{"compound": "NaAgAu2Hf2O6", "space_group": "C2/m", "method": "DFT-r2SCAN", "shear modulus μ [GPa]": 36, "Young's modulus [GPa]": 97}